[r2SCAN+rVV10 with HSE06 band edges] HgCd3Te4 in I-42m, Te vacancy (remark: further charges may be stable): (+2/0) transition level above the valence band = 0.48 eV, (+2/0) transition level below the conduction band = 0.67 eV
[HSE06] BAs, Al migration by the interstitial mechanism, zinc-blende, charge +3 (remark: this method missed its lab check): migration energy barrier for 3D percolation = 2.16 eV
[r2SCAN] Ga2ZnIrBa in P4/mmm, No. 123, (1 0 0) facet, outermost layer half a layer of BaGa, subsurface IrZnGa: perpendicular relaxation of the outermost barium atoms away from the slab's central plane = 0.01 Å, perpendicular relaxation of the outermost gallium atoms away from the slab's central plane = 0.01 Å
[HSE06] Zn5TeSe4 in I-4m2, No. 119, (0 0 1) facet, outermost layer half a layer of Zn, subsurface Se, Zn and Te, from the bulk band edges: CBM depth below vacuum = 3.6 eV